First-principles data

According to HSE06, Ba3LiSbO6 [#167] has a calculated direct band gap of 5.12 eV, a calculated SOC-corrected band gap of 4.89 eV and a calculated direct gap Eg,dir with spin-orbit coupling included of 5.10 eV.